## PAsO4 (space group Pnma), -2% biaxial strain in the (100) plane
rev-vdW-DF2 results
energy relative to the unstrained cell: 5.143 meV/atom
mean in-plane stress, positive in tension: -3.080 GPa

## niobium tungsten molybdenum selenide NbW2MoSe8 (space group Pmm2), -1.5% uniaxial strain parallel to [001]
PBE+D3(BJ) results
energy relative to the unstrained cell: 2.537 meV/atom
uniaxial stress, positive in tension: -2.710 GPa

## Br5ClRb6 (space group C2/m), (100) in-plane biaxial strain of +1%
r2SCAN results
energy relative to the unstrained cell: 0.659 meV/atom
mean in-plane stress, positive in tension: 0.340 GPa

## hcp Cu (space group P63/mmc), +2% biaxial strain in the (11-20) plane
GFN1-xTB (tight binding) results
energy relative to the unstrained cell: 3.186 meV/atom
mean in-plane stress, positive in tension: 1.959 GPa

## intermetallic W3Mo (space group P2/m), +1.5% strain along [100], no Poisson relaxation
LDA results
remark: doubtful
energy relative to the unstrained cell: 5.231 meV/atom

## ScInN2 (space group R-3m), +1% biaxial strain in the (0001) plane
PBEsol results
energy relative to the unstrained cell: 3.195 meV/atom
mean in-plane stress, positive in tension: 4.247 GPa

## GeO6Si2 (space group C2), -2.25% biaxial (100) strain at constant perpendicular cell length
rigid-ion Morse (force field) results
energy relative to the unstrained cell: 3.484 meV/atom
mean in-plane stress, positive in tension: -1.929 GPa

## lead zirconate (PbZrO3) (space group P4mm), +1.5% biaxial (001) strain at constant perpendicular cell length
PBEsol results
energy relative to the unstrained cell: 5.956 meV/atom
mean in-plane stress, positive in tension: 4.486 GPa

## rock-salt PbTe (space group Fm-3m), +2.4% uniaxial strain along [001]
GFN1-xTB (tight binding) results
energy relative to the unstrained cell: 15.96 meV/atom
uniaxial stress, positive in tension: 6.728 GPa

## intermetallic TaW2Mo2 (space group Fmm2), +0.75% [001]/[100] shear strain
EAM (force field) results
energy relative to the unstrained cell: 0.343 meV/atom
shear stress: 0.908 GPa

## CdHgSSe (space group P3m1), +0.75% uniaxial strain parallel to [11-20]
PET-OMat-S (machine-learned potential) results
energy relative to the unstrained cell: 0.216 meV/atom
uniaxial stress, positive in tension: 0.325 GPa

## tungsten molybdenum telluride WMoTe4 (space group P-6m2), -1.5% biaxial (0001) strain at constant perpendicular cell length
LDA results
energy relative to the unstrained cell: 6.447 meV/atom
mean in-plane stress, positive in tension: -2.859 GPa

## Ge4Si (space group C2/m), (100) in-plane biaxial strain of +0.8%
GFN1-xTB (tight binding) results
energy relative to the unstrained cell: 1.263 meV/atom
mean in-plane stress, positive in tension: 1.051 GPa

## C3Si5 (space group P-43m), (001) in-plane biaxial strain of -3%
PET-OMat-S (machine-learned potential) results
energy relative to the unstrained cell: 23.09 meV/atom
mean in-plane stress, positive in tension: -10.11 GPa

## bismuth sulfide (Bi2S3) (space group R-3m), (0001) in-plane biaxial strain of +1.5%
PET-MAD-S 1.6+D3(BJ) (machine-learned potential) results
energy relative to the unstrained cell: 3.414 meV/atom
mean in-plane stress, positive in tension: 1.379 GPa

## tantalum vanadium oxide Ta3VO10 (space group Pm), +1.6% biaxial (001) strain at constant perpendicular cell length
PBE results
energy relative to the unstrained cell: 6.647 meV/atom
mean in-plane stress, positive in tension: 4.966 GPa

## 14H-silicon carbide (space group P3m1), (0001) in-plane biaxial strain of -1.6%
Tersoff (force field) results
energy relative to the unstrained cell: 10.18 meV/atom
mean in-plane stress, positive in tension: -10.41 GPa

## O6Se2Ti (space group P2_1/c), (001) in-plane biaxial strain of -0.8%
MACE-MPA-0 (machine-learned potential) results
energy relative to the unstrained cell: 0.441 meV/atom
mean in-plane stress, positive in tension: -0.580 GPa

## Mg2O6SiSn (space group R3), +1.2% uniaxial strain parallel to [0001]
r2SCAN results
energy relative to the unstrained cell: 1.190 meV/atom
uniaxial stress, positive in tension: 3.116 GPa

## intermetallic MnFe6Co (space group P4/mmm), (001) in-plane biaxial strain of -1%
MEAM (force field) results
energy relative to the unstrained cell: 1.363 meV/atom
mean in-plane stress, positive in tension: -1.821 GPa

## AsNbPTa (space group P3m1), +1.2% [11-20]/[0001] shear strain
MACE-MPA-0 (machine-learned potential) results
energy relative to the unstrained cell: 1.040 meV/atom
shear stress: 1.700 GPa

## CdH2O2, freestanding sheet, in-plane εxx = εyy = -1%
r2SCAN results
energy relative to the unstrained cell: 1.325 meV/atom
mean in-plane stress, positive in tension: -0.728 N/m

## dwornikite (H2NiO5S), +2% strain along [001], no Poisson relaxation
SevenNet-0 (machine-learned potential) results
energy relative to the unstrained cell: 1.233 meV/atom
uniaxial stress, positive in tension: 1.970 GPa

## PtS (space group P42/mmc), +3% biaxial strain in the (100) plane
r2SCAN results
energy relative to the unstrained cell: 30.70 meV/atom
mean in-plane stress, positive in tension: 8.452 GPa

## MoS2Se2W (space group P-6m2), (0001) in-plane biaxial strain of -3%
r²SCAN+rVV10 results
energy relative to the unstrained cell: 30.91 meV/atom
mean in-plane stress, positive in tension: -8.900 GPa

## Ga3InSSe3 (space group P3m1), (0001) in-plane biaxial strain of +2%
vdW-DF-cx results
energy relative to the unstrained cell: 5.712 meV/atom
mean in-plane stress, positive in tension: 1.792 GPa

## hafnium zirconium titanium oxide Hf2ZrTiO8 (space group I-42m), +1% uniaxial strain parallel to [110]
PET-OMAD-S (machine-learned potential) results
energy relative to the unstrained cell: -0.241 meV/atom
uniaxial stress, positive in tension: -0.445 GPa

## Cd6S3Se2Te (space group Cm), +0.8% uniaxial strain along [010]
Stillinger-Weber (force field) results
energy relative to the unstrained cell: 0.422 meV/atom
uniaxial stress, positive in tension: 0.636 GPa

## barium zirconium titanium oxide Ba2ZrTiO6 (space group Pmm2), (001) in-plane biaxial strain of -1.5%
PBEsol results
remark: doubtful: it includes the strain energy of another functional's geometry
energy relative to the unstrained cell: -2.699 meV/atom

## Ge2SeTe (space group R3m), (0001) in-plane biaxial strain of -1%
PBE results
energy relative to the unstrained cell: 1.541 meV/atom
mean in-plane stress, positive in tension: -0.950 GPa

## Ga2In4P3Sb3 (space group Cm), +1.6% biaxial (001) strain at constant perpendicular cell length
LAK results
energy relative to the unstrained cell: 5.523 meV/atom
mean in-plane stress, positive in tension: 1.874 GPa

## molybdenum ditelluride (MoTe2), freestanding sheet, in-plane εxx = εyy = -1%
MACE-MPA-0 (machine-learned potential) results
energy relative to the unstrained cell: 2.859 meV/atom
mean in-plane stress, positive in tension: -1.267 N/m